Within r2SCAN+rVV10, a surface Si atom (bonded to 3 Si, and to C of the adsorbate; 0.3 Å below the adsorbate-free surface's top heavy atom; one of 2 alike) beside reacted Pt(MeCp)Me3 (split into C8H13Pt (on Si) and CH3 (on Si)) on clean Si(100)-p(2×2) with buckled dimers (surface coverage 0.85 nm⁻²) (remark: other products may be lower) is found to have a d_min(Si–Si) of 2.34 Å, a maximum bond distance r_max(Si–Si) of 2.42 Å and a surface–adsorbate Si–C bond length of 1.90 Å.